Formula	Symmetry	Method	Computed band-gap energy [eV]
KBNH5	P2_1/c, No. 14	HSE06+D3	5.43